Computed values

| Crystal | Symmetry | Case | Method | max. displacement of host atoms [Å] |
|---|---|---|---|---|
| AuAg5 | P-3m1 | neutral Ag interstitial, 24-atom cell | DFT (PBEsol) | 0.892 |